Calculated properties

Within r2SCAN+rVV10 with independent particles and HSE06's gap, at long wavelengths, Cd2AsI (P-4m2) is found to have a long-wave birefringence by independent particles of 0.131 and a long-wave refractive index by independent particles of 2.64.

Within r2SCAN+rVV10 with independent particles and G0W0's gap, at long wavelengths, InGa3As4 (P-43m) is found to have a long-wave birefringence by independent particles of 0.000 and a long-wave refractive index by independent particles of 3.31.

K3LiCuSiAs3 (P21/m) was studied in r2SCAN with independent particles and HSE06's gap, at long wavelengths, where its long-wave birefringence by independent particles equals 0.832 and its long-wave refractive index by independent particles equals 2.75.

Cu6Ge2HI6Br (P3m1) was studied in r2SCAN with independent particles and HSE06's gap, at long wavelengths, where its long-wave birefringence by independent particles equals 0.082 and its long-wave refractive index by independent particles equals 2.51.